Calculated properties

LAK on r2SCAN geometries run on amorphous InGaZnO₄ cooled from the melt at 270 K/ps, O atom (bonded to 1 In, 1 Ga and 2 Zn; 2.74 Å from the defect) at an O vacancy (charge 0; the missing O was bonded to 1 Ga and 2 Zn; nearest metals Ga at 1.5 Å, Zn at 1.7 Å, Zn at 1.9 Å, Ga at 2.7 Å and Ga at 2.7 Å) (remark: such values missed their lab check; a learned potential made the glass; includes a lasting rearrangement of the glass) finished: ¹⁷O quadrupole coupling C_Q (eQV_zz/h) = 2.96 MHz